Computed values

| compound | space group | system | theory | result |
|---|---|---|---|---|
| chromium aluminum germanide Cr$_{3}$Al$_{2}$Ge$_{4}$ | C2, no. 5 | (20-1) facet | r2SCAN | vacuum work function 4.39 eV |
| Na$_{4}$Zn$_{3}$(AsO$_{4}$)$_{3}$Cl | P-43n, no. 218 | - | r2SCAN | ρ 3.19 g/cc; energy above the convex hull of competing phases 8 meV per atom; cohesive energy per atom 4.03 eV/atom |
| LaSiSb (130) surface | Cmcm, no. 63 | - | r2SCAN | surface energy 0.78 J/m^2 |
| Ru-Zn-In-Sn compound Ru$_{2}$ZnIn$_{4}$Sn | P4$_{2}$/m, no. 84 | - | HSE06 | ΔH$_{f}$ -0.27 eV/atom |